Calculated properties

Task: estimate the TASK on r2SCAN geometries result for ZnO (space group P63mc) doped with 1.2×10²¹ cm⁻³ F (2.78% of the O sublattice) (without spin-orbit coupling, periodic arrangement of neutral dopant atoms, undoped bulk r2SCAN cell dimensions) (remark: not checked against measurements).
Answer: number of conduction-band electrons per donor 1

Task: estimate the TASK on r2SCAN geometries result for InAs (F-43m) with Te on 1.56% of the As sites (2.8×10²⁰ cm⁻³) (periodic array of neutral dopants, at the undoped r2SCAN+rVV10 lattice, no spin-orbit coupling) (remark: not checked against measurements).
Answer: number of conduction-band electrons per donor 1